AlSc2InN4 (space group I4/mmm, no. 139)
functional: DFT (PBEsol)
theoretical band gap: 0.71 eV

MgCuP (space group Pnma, no. 62)
functional: HSEsol
theoretical band gap: 0.60 eV

NbWSe4, two-dimensional structure, in-plane strain: +1%, biaxial
functional: DFT (PBEsol)
theoretical band gap: 0.00 eV

Lu2AgTl (space group Fm-3m, no. 225), pressure: 1.5 GPa
functional: optB88-vdW
theoretical band gap: 0.00 eV